DFT results

| Compound | System | Method | Remark | Average H–Si ICOHP of added H bonded to 1 Si [eV] | Mean hydrogen–silicon bond order (ICOBI) for added hydrogen bound to 1 Si |
|---|---|---|---|---|---|
| Si(110), with one H on each top Si atom, after adsorbing 6.4 H per nm² | 1.25 nm² cell | r2SCAN+rVV10 | a rebuilt layer, which a real surface needn't reach; from a provisional projection | -6.05 | 0.95 |